Simulation summary

intermetallic SrNi$_{2}$Ga$_{5}$ (Immm); PET-OMat-S (machine-learned potential); G$_{Hill}$: 37.99 GPa; Young's modulus E in the Hill approximation: 97.44 GPa; polycrystalline Poisson's ratio ν (Hill average): 0.282; longitudinal acoustic velocity (polycrystalline average): 4.387 km/s; polycrystalline transverse sound velocity: 2.416 km/s; θ$_{D}$ from elastic constants: 307.9 K
Mo5CuAl4 (P4/mmm); GGA-PBEsol; cell volume per atom: 14.7 Å³/atom
intermetallic Mn$_{2}$PdNi$_{3}$ (P2/m); GGA-PBEsol; cell volume per atom: 12.0 Å³/atom
C$_{8}$Si$_{6}$TaV (Pm), -3% strain applied along the [100] axis; r2SCAN meta-GGA; cell volume per atom: 10.8 Å³/atom
magnesium sodium tin telluride MgNa$_{2}$SnTe$_{4}$ (I$\bar{4}$); PET-OMat-S (machine-learned potential) (remark: doubtful: it relaxed to a cell whose proportions differ from the given one's by over 8%); bulk modulus B$_{0}$: 20 GPa
iron aluminum silicide Fe$_{3}$Al$_{2}$Si (P$\bar{3}$m1), +2% isotropic strain within the (0001) plane; TASK (remark: doubtful: the run may have ended in a false, metastable or unconverged electronic or spin state); magnetization M: 0.84 μB/atom
cesium rubidium vanadium nitride CsRbV$_{2}$N$_{4}$ (F$\bar{4}$3m), -3.6% isotropic strain within the (001) plane; MS-PBEl; calculated electronic band gap: 0.64 eV
WReS₂Te₂ (Cm), at a pressure of 2 GPa; r2SCAN+D3(BJ)-ATM; DOS within ~0.4 eV of E$_{F}$: 0.183 states/eV per atom
AgCdLiS$_{4}$Si (I$\bar{4}$); MACE-MPA-0 (machine-learned potential) (remark: without LO-TO splitting); highest-frequency Γ mode without LO–TO splitting: 471 cm^-1
cadmium lead selenide Cd$_{3}$Pb$_{2}$Se$_{5}$ (Imm2); r2SCAN meta-GGA; electron band mass: 0.58 m_e
Al$_{4}$As$_{4}$GaSb (Imm2); GGA-PBEsol; longitudinal acoustic velocity (polycrystalline average): 5.321 km/s; polycrystalline transverse sound velocity: 3.003 km/s; θ$_{D}$ from elastic constants: 344.6 K
intermetallic CoPt$_{12}$Rh$_{3}$ (P4/mmm); MACE-MPA-0 (machine-learned potential); cell volume per atom: 15.2 Å³/atom
intermetallic Sc$_{2}$Co$_{4}$MgZn (Amm2); DFT-LDA (remark: doubtful: it includes the strain energy of another functional's geometry); formation enthalpy: -0.19 eV per atom
cobalt palladium silicide Co$_{4}$PdSi$_{5}$ (P4/m); r2SCAN meta-GGA; calculated electronic band gap: 0.00 eV
intermetallic Zr$_{4}$MoGa$_{3}$ (I4/mcm), under an applied pressure of 8 GPa; r2SCAN meta-GGA; cell volume per atom: 17.7 Å³/atom
intermetallic Ta$_{4}$IrAg$_{3}$ (Pmmm); HSE06 hybrid DFT; cell volume per atom: 16.8 Å³/atom
cesium copper hafnium selenide Cs$_{2}$Cu$_{2}$HfSe$_{4}$ (P1); HSE06 hybrid DFT; ρ: 5.256 g/cm³; mean distance to the closest neighbouring atom: 2.697 Å; cell parameter a: 7.873 Å; unit-cell edge length b: 8.344 Å; c: 9.467 Å
intermetallic VFe$_{5}$Al$_{4}$ (P4/mmm); r2SCAN meta-GGA; cell volume per atom: 11.7 Å³/atom
Zr4Ir4Si3Ge (Pm), -3% uniaxial strain along [100]; HISS (remark: doubtful: the cells may be in different spin or electronic states, so their differences needn't come from the stated change); DOS within ~0.4 eV of E$_{F}$: 0.409 states/eV per atom; strain energy E$_{s}$: 16.13 meV per atom; uniaxial stress σ (positive in tension): -9.711 GPa
CoTeMoO₆ (P2₁2₁2); r2SCANh (remark: not the ground state); magnetization M: 0.33 μB/atom
thallium rhodium sulfide TlRhS$_{2}$ (R3m); BEEF-vdW; cell volume per atom: 21.3 Å³/atom
BeZn3Se4 (I-42m); r2SCAN meta-GGA; calculated electronic band gap: 2.50 eV
GaLaSeTe (Pm); r2SCAN meta-GGA; m$_{h}$* (harmonic average over directions): 0.458 m_e
iron cobalt platinum nitride FeCo$_{2}$PtN (P4/mmm), -2% isotropic strain within the (001) plane; GGA-PBEsol; strain perpendicular to the (001) plane: 1.528 %